We ran GGA-PBE on Cu2Cr6CN [Fm-3m, No. 225] (remark: doubtful: the cell and its end members may not have kept one structure) and found that its ΔH_mix relative to Cr3CuN (Pm-3m) and Cr3CuC (Pm-3m) is 1.083 meV atom⁻¹.